First-principles data

[PBE] LiAgH2O2 (space group Pm): density = 3.620 g cm⁻³, mean distance to the closest neighbouring atom = 1.366 angstrom, length of lattice vector a = 3.687 angstrom, length of lattice vector b = 3.350 angstrom, lattice parameter c = 5.534 angstrom, β (conventional cell) = 93.22 °
[PBE] AgInSn (space group F-43m): density = 7.015 g cm⁻³, mean distance to the closest neighbouring atom = 2.972 angstrom, length of lattice vector a = 6.863 angstrom, ⟨d⟩ from the Ag site to its 4 NNs = 2.972 angstrom
[PBEsol] Hg2BeTe3 (space group P3m1): density = 7.241 g cm⁻³, mean distance to the closest neighbouring atom = 2.624 angstrom, length of lattice vector a = 4.390 angstrom, lattice parameter c = 10.89 angstrom, ⟨d⟩ from the Be site to its 4 NNs = 2.564 angstrom
[PBEsol] KGdCo2O6 (space group P4/mmm): density = 6.498 g cm⁻³, mean distance to the closest neighbouring atom = 2.006 angstrom, length of lattice vector a = 5.392 angstrom, lattice parameter c = 3.606 angstrom, ⟨d⟩ from the Gd site to its 8 NNs = 2.491 angstrom
[r2SCAN] KNbS3 (space group R3m): density = 3.173 g cm⁻³, mean distance to the closest neighbouring atom = 2.497 angstrom, length of lattice vector a = 6.897 angstrom, lattice parameter c = 8.695 angstrom, d_avg (S site to first-shell neighbours) = 2.265 angstrom
[PBEsol] monoclinic GaAlO3 (space group C2/m): density = 4.758 g cm⁻³, mean distance to the closest neighbouring atom = 1.808 angstrom, length of lattice vector a = 12.11 angstrom, length of lattice vector b = 3.000 angstrom, lattice parameter c = 5.718 angstrom, β (conventional cell) = 103.5 °
[PBEsol] NiSnC (space group F-43m): density = 7.545 g cm⁻³, mean distance to the closest neighbouring atom = 2.383 angstrom, length of lattice vector a = 5.504 angstrom, ⟨d⟩ from the Sn site to its 4 NNs = 2.383 angstrom
[PBEsol] HfWO5 (space group I4mm): density = 5.472 g cm⁻³, mean distance to the closest neighbouring atom = 1.867 angstrom, length of lattice vector a = 5.279 angstrom, lattice parameter c = 9.634 angstrom, ⟨d⟩ from the Hf site to its 5 NNs = 2.000 angstrom
[PBEsol] HfZrMo4N6 (space group C2/m): density = 9.635 g cm⁻³, mean distance to the closest neighbouring atom = 2.123 angstrom, length of lattice vector a = 10.05 angstrom, length of lattice vector b = 4.347 angstrom, lattice parameter c = 6.109 angstrom, β (conventional cell) = 107.7 °
[PBEsol] Li2NbSbO6 (space group R3): density = 4.798 g cm⁻³, mean distance to the closest neighbouring atom = 1.978 angstrom, length of lattice vector a = 5.229 angstrom, lattice parameter c = 14.23 angstrom, ⟨d⟩ from the Sb site to its 6 NNs = 2.007 angstrom
[PBEsol] Sb2Ga3N5 (space group R3m): density = 6.430 g cm⁻³, mean distance to the closest neighbouring atom = 2.022 angstrom, length of lattice vector a = 3.216 angstrom, lattice parameter c = 45.20 angstrom, ⟨d⟩ from the Sb site to its 4 NNs = 2.274 angstrom
[PBE] Heusler Ni2MgIn: density = 7.176 g cm⁻³, mean distance to the closest neighbouring atom = 2.681 angstrom, length of lattice vector a = 6.192 angstrom, ⟨d⟩ from the Mg site to its 8 NNs = 2.681 angstrom; vs experiment: a = 6.167 Å (Cu2MnAl type)
[PBEsol] WSb2 (space group Pnnm): density = 10.55 g cm⁻³, mean distance to the closest neighbouring atom = 2.740 angstrom, length of lattice vector a = 6.432 angstrom, length of lattice vector b = 6.974 angstrom, lattice parameter c = 3.000 angstrom, ⟨d⟩ from the W site to its 6 NNs = 2.749 angstrom
[r2SCAN] NaInW2O8 (space group I-4): density = 7.331 g cm⁻³, mean distance to the closest neighbouring atom = 1.895 angstrom, length of lattice vector a = 5.107 angstrom, lattice parameter c = 11.00 angstrom, ⟨d⟩ from the In site to its 8 NNs = 2.306 angstrom; vs experiment: NaInW2O8 (P2/c): density = 7.14 g/cm³ (X-ray density, X-ray diffraction)
[rev-vdW-DF2] Ge2InSbTe5 (space group P-3m1), ordered, space group P-3m1, 0% unlike pairs: density = 6.308 g cm⁻³, mean distance to the closest neighbouring atom = 2.930 angstrom, length of lattice vector a = 4.234 angstrom, lattice parameter c = 34.59 angstrom; vs experiment: Ge2InSbTe5 (trigonal, P-3m1): density = 6.4356 g/cm³ (X-ray density from lattice parameters)
[rVV10] GeGa2Te4 (space group R3m): density = 6.009 g cm⁻³, mean distance to the closest neighbouring atom = 2.841 angstrom, length of lattice vector a = 4.146 angstrom, lattice parameter c = 40.23 angstrom, ⟨d⟩ from the Ga site to its 6 NNs = 2.927 angstrom